the gas-phase dissociative electron attachment e⁻ + Bi(OMe) → Bi + OCH3⁻ was studied in ωB97M-V//ωB97X-D3(BJ) (remark: not checked against measurements), where its 0 K thermochemical threshold energy equals 0.71 eV.

Within r2SCAN+rVV10//rev-vdW-DF2, the reaction Co(EtCp)2* → Co(EtCp)* + (EtCp)* on Al/Co-terminated CoAl(110) (remark: the same calculation in rev-vdW-DF2 missed its lab check; the energy of spin polarization is rev-vdW-DF2's; DFT didn't follow the whole path; the slab's lower magnetic state isn't used) is found to have an activation energy (Ea) relative to the adsorbed reactant state of 1.32 eV and a transition-state energy relative to the gas-phase reactant of -0.48 eV.

Within one-shot HSE06 on r2SCAN+rVV10 orbitals and geometries, a free-standing (011) film of 12 cation layers cut from polar orthorhombic (Pca21) HfO2 (polar axis c, bare) (remark: not checked against measurements; it may have no barrier to the lower form; only metastable; the k-mesh can miss a band edge) is found to have an ionization energy I at the face with positive polarization charge of 4.03 eV, an IP (P⁻ surface) of 7.06 eV, a P+ surface electron affinity of 1.43 eV, an EA of the negatively polarized surface of 4.46 eV and a computed band gap (counting any surface states) of 2.60 eV.

Within HISS, a N interstitial defect in alpha-quartz O2Si in P3221 (net spin 0 μB at charge -1 and 1 μB at charge -2, in a metastable form at charge -1) (remark: one charge is never the lowest (negative U); this method missed its lab check) is found to have a transition level ε(-1/-2) measured from the VBM of 7.07 eV and a transition level ε(-1/-2) measured down from the CBM of 1.91 eV.

Within harmonic transition-state theory on RPBE//rev-vdW-DF2, Si2H6* → SiH3SiH2* + H* on the Si-terminated C54-TiSi2(111) surface (remark: the reactant is unbound in this method, so this means little) is found to have a log10 of the forward rate coefficient in s⁻¹ at 200 °C of 12.3, a log10 of the forward rate coefficient in s⁻¹ at 300 °C of 12.3 and a log10 of the forward rate coefficient in s⁻¹ at 400 °C of 12.3.

An In atom (with a share of the trapped electrons; neighbours O at 2.16, 2.20, 2.25 and 2.30 Å; nearest metal Zn at 2.64 Å; 5.22 Å from the defect) at interstitial H (charge -1; as a hydroxyl; nearest metals Ga at 2.5 Å, Ga at 2.6 Å, Zn at 2.6 Å, Ga at 2.8 Å and Zn at 2.9 Å) in a-InGaZnO4 (cooling rate 270 K/ps) was studied in HSE06 on r2SCAN geometries (remark: such values missed their lab check, which had only other elements; a learned potential made the glass; it may ionize in a larger cell; metals trap two of the electrons, and in HSE06 such forms are almost never as stable as charge +1), where its ¹¹⁵In quadrupolar coupling constant C_Q equals 183 MHz and its EFG asymmetry parameter η equals 0.56.

Within r2SCAN, the aluminum adatom on the aluminum-terminated (110) face of D0_22-type Al3Nb (ideal cut, lowest-energy termination) (remark: this method missed its lab check on pure metals' adatoms) is found to have an Em∥, migration barrier in the [-110] direction of 0.91 eV, an activation energy for diffusion along [-110] (formation + migration), stoichiometric crystal at 300 °C of 1.55 eV, a migration barrier across [-110] of 1.07 eV and a sum of formation and migration energies for diffusion across [-110], stoichiometric composition at 300 °C of 1.70 eV.

Mo(CO)6 adsorbed on a full inhibitor layer of 1,3-dimethylimidazol-2-ylidene (bound by IMe → C5H7N2* + ½ H2; 3.4 per nm²) on bare W(110) (1.48 nm² cell) was studied in transition-state theory on r2SCAN+rVV10 (remark: not checked against measurements; with estimated vibrations), where its activation energy of non-dissociative desorption at 250 °C (Arrhenius) equals 0.43 eV, its log10 of the attempt frequency for molecular desorption in s⁻¹ at 250 °C equals 16.4, its lg(k_des/s⁻¹), molecular desorption, T = 150 °C equals 11.2, its lg(k_des/s⁻¹), molecular desorption, T = 250 °C equals 12.2 and its lg(k_des/s⁻¹), molecular desorption, T = 350 °C equals 12.9.

Within r2SCAN + Boltzmann transport with a constant relaxation time, GeHfTe in P4/nmm (r2SCAN structure) (remark: this method missed its lab check on Hall coefficients for a constant mean free path; so anisotropic that a polycrystal's value can lie far from the mean) is found to have an ordinary RH at 295 K (H ∥ a, low-field limit, negative if electron-like) of -1.76 ×10⁻¹⁰ m³/C, a RH (ordinary, B → 0, B ∥ c, T = 295 K, negative if electron-like) of 1.71 ×10⁻¹⁰ m³/C and a direction-averaged ordinary low-field Hall coefficient RH at 295 K (negative for electrons) of -0.603 ×10⁻¹⁰ m³/C.

The reaction [C2H5O]* + Mo(NtBu)2(NMe2)2 → NMe2* + [C2H5O]Mo(NtBu)2(NMe2) (Mo(NtBu)2(NMe2)2 = bis(tert-butylimido)bis(dimethylamido)molybdenum) at a full inhibitor layer of ethanol (bound by EtOH → C2H5O* + ½ H2; 5.9 per nm²) on bare Mo(110) (1.54 nm² cell, gas at 10 Pa) was studied in transition-state theory on r2SCAN+rVV10 (remark: not checked against measurements; from a constrained structure, not a true saddle; with estimated vibrations), where its Arrhenius activation energy of the reaction from the adsorbed state at 250 °C equals 1.56 eV, its log10 of the attempt frequency for reaction from the adsorbed state in s⁻¹ at 250 °C equals 9.5, its log10 k_fwd (k_fwd in s⁻¹, adsorbed reactant) at 250 °C equals -5.5, its decadic logarithm of the reverse reaction rate constant, k in s⁻¹, at 250 °C equals 6.6 and its lg of the reactive collision probability at the surface at 250 °C equals -19.0.

wurtzite Al0.67Sc0.33N with In on 2.08% of the cation sites (stress-free, one quasi-random Al31Sc16InN48 cell, single domain) was studied in HSE06 (remark: not checked against measurements), where its piezoelectric modulus e33 equals 2.49 C/m2, its piezoelectric modulus e31 equals -0.72 C/m2, its piezoelectric modulus e15 equals -0.24 C/m2 and its thin-film piezoelectric stress constant e31,f (clamped) equals -2.32 C/m2.

Within r2SCAN on HSE06 geometries, a substitutional In dopant neighboring a C interstitial defect in Si (charge 0, spin 1/2, about Cs symmetry, nucleus: Si with 4 Si at 2.32 to 2.36 Å, 3.36 Å from the atom with the most spin, mean of 2 alike) (remark: sensitive to the k-mesh; the isotropic part lacks core polarization) is found to have a ²⁹Si Fermi contact term of -49.5 MHz and a ²⁹Si anisotropic hyperfine parameter b (with A∥ = a + 2b) of -5.58 MHz.